Simulation summary

r2SCAN meta-GGA gives SrIrPdGaSn (P4/nmm, No. 129) an electron occupation of the 4p subshell per gallium atom of 2.3, an occupied Ga 4p band center relative to the Fermi level of -2.65 eV, an electron occupation of the 5s subshell per tin atom of 1.4, an occupied Sn 5s band center relative to the Fermi level of -7.92 eV, an electron occupation of the 5p subshell per tin atom of 2.7 and an occupied Sn 5p band center relative to the Fermi level of -3.56 eV.
r2SCAN meta-GGA gives Mg2GaSi (P21/m) an electron occupation of the 4s subshell per gallium atom of 1.4, an occupied Ga 4s band center relative to the Fermi level of -6.85 eV, an electron occupation of the 4p subshell per gallium atom of 3.1, an occupied Ga 4p band center relative to the Fermi level of -3.32 eV, an electron occupation of the 3p subshell per silicon atom of 3.7 and an occupied Si 3p band center relative to the Fermi level of -3.39 eV.